Li on CdSe(0001) was studied in r2SCAN with HSE06 band edges (remark: this method failed a lab check: a barrier's change between two contacts on one III–V crystal; this method failed a lab check: a barrier's change between two nitrides or other such compounds on Si or Ge), where its n-SBH equals -1.22 eV and its p-SBH equals 2.64 eV.
Within r2SCAN with HSE06 band edges, Ni$_{2}$Si on top of Si(001), with Ti segregated at the interface (remark: this method failed its lab check) is found to have an n-SBH of 0.45 eV and a p-SBH of 0.67 eV.
Bi$_{2}$Al$_{4}$O$_{9}$(100) covered by Ta$_{4}$AlC$_{3}$(0001) was studied in r2SCAN+rVV10 with HSE06 band edges (remark: this method failed a lab check: a barrier's change between two metals on one substrate), where its n-SBH equals 2.25 eV and its p-SBH equals 1.61 eV.
Within r2SCAN with HSE06 band edges, Ni$_{3}$Ge on top of β-Ga$_{2}$O$_{3}$(010) (remark: this method failed its lab check) is found to have an n-SBH of 1.06 eV and a p-SBH of 3.13 eV.
a-Sm$_{0.9}$Nb$_{0.1}$O$_{1.6}$/GaN was studied in r2SCAN with hybrid band edges (remark: a learned potential made the glass; this method failed a lab check: barrier for electrons; 4f levels left out), where its conduction-edge offset (barrier for electrons) equals 1.298 eV.
the Re(0001)/1L GaSe junction was studied in r2SCAN+rVV10 with HSE06 band edges (remark: this method failed a lab check: a barrier's change between two contacts, against spectra), where its n-SBH equals 0.719 eV and its p-SBH equals 2.269 eV.
Within r2SCAN with HSE06 band edges, ScPt$_{3}$ on top of InGaP$_{2}$(110) (remark: this method failed its lab check) is found to have an n-SBH of 0.52 eV and a p-SBH of 1.21 eV.
P-6m2 WN(10-10) on F-43m AlP(110) was studied in r2SCAN+rVV10 with HSE06 band edges (remark: this method failed a lab check: a barrier's change between two metals on one substrate), where its n-SBH equals 0.61 eV and its p-SBH equals 1.66 eV.
Within r2SCAN+rVV10 with HSE06 band edges, Fm-3m Co(110) on Cmcm La3TaO7(110) (remark: this method failed a lab check: a barrier's change between two metals on one substrate) is found to have an n-SBH of 1.49 eV and a p-SBH of 3.44 eV.
ZrZn2 on GaN(10-10) was studied in r2SCAN with HSE06 band edges (remark: this method failed its lab check), where its n-SBH equals 0.76 eV and its p-SBH equals 2.39 eV.
LaOs$_{2}$ on top of AlGaAs$_{2}$(110) was studied in r2SCAN with HSE06 band edges (remark: this method failed its lab check), where its n-SBH equals 1.02 eV and its p-SBH equals 0.72 eV.
Within r2SCAN with HSE06 band edges, V$_{2}$B$_{3}$ on top of CdTe(110) (remark: this method failed its lab check) is found to have an n-SBH of 0.00 eV and a p-SBH of 1.24 eV.
a Sr(111)/diamond-type C(110) stack was studied in r2SCAN+rVV10 with HSE06 band edges, where its n-SBH equals 3.97 eV.
Within r2SCAN with HSE06 band edges, ScRh on top of BP(110) (remark: this method failed its lab check) is found to have an n-SBH of 1.05 eV and a p-SBH of 0.89 eV.
Within r2SCAN+rVV10 with HSE06 band edges, Te(10$\bar{1}$0) covered by HfN(100) (remark: this method failed a lab check: a barrier's change between two metals on one substrate) is found to have an n-SBH of 0.30 eV and a p-SBH of 0.11 eV.
Within r2SCAN+rVV10 with HSE06 band edges, P63/mmc Pt2B(0001) on P-3c1 Mg4Nb2O9(0001) (remark: this method failed a lab check: a barrier's change between two metals on one substrate) is found to have an n-SBH of 2.36 eV and a p-SBH of 2.88 eV.
TaN on top of SiGe(001) was studied in r2SCAN with HSE06 band edges (remark: this method failed its lab check), where its n-SBH equals 0.98 eV and its p-SBH equals 0.06 eV.
the MoSi$_{2}$(110)/1L MoTe$_{2}$ junction was studied in r2SCAN+rVV10 with HSE06 band edges (remark: this method failed a lab check: a barrier's change between two contacts, against spectra), where its n-SBH equals 0.569 eV and its p-SBH equals 0.807 eV.
Within r2SCAN+rVV10 with HSE06 band edges, the PdBi$_{2}$/1L ZrSe$_{2}$ junction (remark: this method failed a lab check: a barrier's change between two contacts, against spectra) is found to have an n-SBH of 0.227 eV and a p-SBH of 0.815 eV.
MgGeO$_{3}$(010) covered by PdAs$_{2}$(110) was studied in r2SCAN+rVV10 with HSE06 band edges (remark: this method failed a lab check: a barrier's change between two metals on one substrate), where its n-SBH equals 0.85 eV and its p-SBH equals 3.74 eV.
Within r2SCAN+rVV10 with HSE06 band edges, the Re(10$\bar{1}$0)/1L phosphorene junction (remark: this method failed a lab check: a barrier's change between two contacts, against spectra) is found to have an n-SBH of 0.70 eV and a p-SBH of 0.817 eV.
RuAl on top of Ga$_{2}$AsP(001) was studied in r2SCAN with HSE06 band edges (remark: this method failed a lab check: a barrier's change between two contacts on one III–V crystal; this method failed a lab check: a barrier's change between two nitrides or other such compounds on Si or Ge), where its n-SBH equals 1.24 eV and its p-SBH equals 0.57 eV.
Within r2SCAN with HSE06 band edges, Nb$_{3}$Rh on top of H-terminated diamond(001) (remark: this method failed its lab check) is found to have an n-SBH of 4.31 eV and a p-SBH of 0.98 eV.
Ga on top of In$_{2}$AsP(001) was studied in r2SCAN with HSE06 band edges (remark: this method failed a lab check: a barrier's change between two contacts on one III–V crystal; this method failed a lab check: a barrier's change between two nitrides or other such compounds on Si or Ge), where its n-SBH equals 0.08 eV and its p-SBH equals 0.67 eV.
NbO on top of In$_{2}$AsP(110) was studied in r2SCAN with HSE06 band edges (remark: this method failed its lab check), where its n-SBH equals -0.57 eV and its p-SBH equals 1.32 eV.
P63/mmc PtSn(10-10) on R-3m MgAl2Se4(0001) was studied in r2SCAN+rVV10 with HSE06 band edges (remark: this method failed a lab check: a barrier's change between two metals on one substrate), where its n-SBH equals 0.65 eV and its p-SBH equals 1.31 eV.
CoSn2 on InP(001) was studied in r2SCAN with HSE06 band edges (remark: this method failed its lab check), where its n-SBH equals 0.40 eV and its p-SBH equals 0.93 eV.
a-Ca$_{0.8}$Ti$_{0.2}$O$_{1.2}$/4H-SiC was studied in r2SCAN with hybrid band edges (remark: a learned potential made the glass; this method failed a lab check: barrier for electrons), where its conduction-edge offset (barrier for electrons) equals -0.492 eV.
a Ni(111)/SnO$_{2}$(110) stack was studied in r2SCAN+rVV10 with HSE06 band edges, where its n-SBH equals 0.00 eV.
ErBi on top of InGaP$_{2}$(001) was studied in r2SCAN with HSE06 band edges (remark: this method failed its lab check; 4f levels left out), where its n-SBH equals 0.74 eV and its p-SBH equals 0.99 eV.
Within r2SCAN with HSE06 band edges, Nb$_{3}$Au$_{2}$ on top of Ge(110) (remark: this method failed its lab check) is found to have an n-SBH of 0.54 eV and a p-SBH of 0.11 eV.
Within r2SCAN with HSE06 band edges, WNi$_{4}$ on top of Ga$_{2}$AsSb(110) (remark: this method failed its lab check) is found to have an n-SBH of 0.17 eV and a p-SBH of 0.24 eV.